Q: What does PET-OMAD-S (machine-learned potential) give for N3SSc4 [Pm-3m, cubic]?
A: The formation energy is -1.84 eV/atom.